When BaYPb (space group I4/mmm) is calculated with DFT (PBE), the magnetic moment is 0.00 μ_B/atom. We ran DFT (PBE) on L12 PdCu3 and found that its magnetic moment is 0.00 μ_B/atom. When NaHf4Tc3Pd2 (space group P4/mmm) is calculated with r2SCAN meta-GGA, the magnetic moment is 0.00 μ_B/atom. When Ca2HfSe4 (space group Fd-3m) is calculated with r2SCAN meta-GGA, the magnetic moment is 0.00 μ_B/atom. When LaCuBC (space group P4/nmm) is calculated with r2SCAN meta-GGA, the magnetic moment is 0.00 μ_B/atom. When BaSnN2 (space group I-42d) is calculated with r2SCAN meta-GGA, the magnetic moment is 0.00 μ_B/atom. When MgAuSb (space group P4/nmm) is calculated with r2SCAN+rVV10, the magnetic moment is 0.00 μ_B/atom. When MgScRhO4 (space group Imma) is calculated with r2SCAN meta-GGA, the magnetic moment is 0.00 μ_B/atom. We ran DFT (PBE) on CsPt2 (space group Fd-3m) and found that its magnetic moment is 0.00 μ_B/atom. When YPd2In (space group Fm-3m) is calculated with DFT (PBE), the magnetic moment is 0.00 μ_B/atom. When AcPd2In3 (space group Cmcm) is calculated with DFT (PBE), the magnetic moment is 0.00 μ_B/atom. We ran r2SCAN meta-GGA on Re2C (space group P6_3/mmc) and found that its magnetic moment is 0.00 μ_B/atom. When NbRhSb (space group Pnma) is calculated with r2SCAN+rVV10, the magnetic moment is 0.00 μ_B/atom. When SnSiO3 (space group R-3) is calculated with r2SCAN+rVV10, the magnetic moment is 0.00 μ_B/atom. When K4FeCrO8 (space group P21/m) is calculated with r2SCAN meta-GGA, the magnetic moment is 0.00 μ_B/atom. We ran r2SCAN meta-GGA on AlO(OH) (space group Pmn21) and found that its magnetic moment is 0.00 μ_B/atom. When TlAlO2 (space group R32) is calculated with r2SCAN meta-GGA, the magnetic moment is 0.00 μ_B/atom. When PbMo6Se8 Chevrel phase is calculated with r2SCAN+rVV10, the magnetic moment is 0.00 μ_B/atom. We ran r2SCAN meta-GGA on LuScN2 (space group R-3m) and found that its magnetic moment is 0.00 μ_B/atom. When TbRe4Si2 (space group Cmmm) is calculated with r2SCAN meta-GGA (remark: 4f moments left out), the magnetic moment is 0.00 μ_B/atom. We ran r2SCAN meta-GGA on Zr2Co2In (space group P4/mbm) and found that its magnetic moment is 0.00 μ_B/atom. We ran r2SCAN meta-GGA on Ac2MgSiAs (space group P4/nmm) and found that its magnetic moment is 0.00 μ_B/atom. We ran r2SCAN meta-GGA on LuOsGe (space group P-62m) and found that its magnetic moment is 0.00 μ_B/atom. When Rh5Cu3 (space group R-3m) is calculated with r2SCAN meta-GGA, the magnetic moment is 0.00 μ_B/atom. When D022 VNi3 is calculated with r2SCAN meta-GGA, the magnetic moment is 0.00 μ_B/atom. We ran r2SCAN meta-GGA on SnIBr (space group Pnma) and found that its magnetic moment is 0.00 μ_B/atom. We ran r2SCAN meta-GGA on Ir3Zn (space group Imm2) and found that its magnetic moment is 0.00 μ_B/atom. When GdIBr2 (space group C2/m) is calculated with r2SCAN+rVV10, the magnetic moment is 0.00 μ_B/atom. When Rh3Be2Ge (space group P-3m1) is calculated with r2SCAN meta-GGA, the magnetic moment is 0.00 μ_B/atom. We ran r2SCAN meta-GGA on Pd2P (space group P-62m) and found that its magnetic moment is 0.00 μ_B/atom. When Ca2MgO2Br2 (space group P2_1/m) is calculated with r2SCAN+rVV10, the magnetic moment is 0.00 μ_B/atom. We ran DFT (PBE) on CaAu (space group Pnma) and found that its magnetic moment is 0.00 μ_B/atom.